DFT results

Crystal & Symmetry & Case & Theory & Result \\
\hline
F6 Sr1 Zn2 & P$\bar{3}$1m, no. 162 & -1% strain applied along the [1$\bar{1}$00] axis & PBEsol & lowest zone-centre optic mode frequency (negative when imaginary) 94.22 cm^-1; average electronic part of the relative permittivity 2.320; long-wavelength index of refraction (isotropic average) 1.523 \\
CaScPt2Al & I-4m2 & - & PBEsol & lowest zone-centre optic mode frequency (negative when imaginary) 91.29 cm^-1; ρ$_{ph}$(300 K) in the ab plane 22.72 μΩ·cm; phonon-limited electrical resistivity ρ$_c$ at room temperature 21.26 μΩ·cm; EPC constant λ 0.300; conduction-electron mean free path at room temperature 7.603 nm \\
Ag2 Al1 La1 & R$\bar{3}$m, no. 166 & - & PET-OMAD-S (machine-learned potential) & lowest zone-centre optic mode frequency (negative when imaginary) 41.28 cm^-1 \\
Sn3Pb2Si3 & P3m1 & -0.5% biaxial strain in the (10-10) plane & r²SCAN & lowest zone-centre optic mode frequency (negative when imaginary) 29.77 cm^-1 \\